Calculated properties

compound & symmetry & system & functional & bulk elastic modulus [GPa] \\
\hline
Al2S2Se & P-3m1 & - & PBE+D3(BJ) & 37 \\
La2Mn2O7 & Fd-3m & same cell size and shape as Y2Mn2O7 & SevenNet-l3i5 (machine-learned potential) & 272 \\
Ge9Si & R3m & - & GFN1-xTB (tight binding) & 69 \\
copper(I) selenide & Pn-3m & - & PBE+U & 44 \\